First-principles data

[DFT-PBEsol] Mg5HgSTe5 (space group Cm): computed electronic band gap = 1.44 eV
[PBE+SOC] AlGaBN₃ (space group P3m1), at a pressure of 4 GPa: computed electronic band gap = 2.97 eV
[PW91] Ba3ZrTi2O9 (space group Cmmm): computed electronic band gap = 1.97 eV
[DFT (r2SCAN)] Pb2ZrGeN4 (space group Cm): computed electronic band gap = 2.08 eV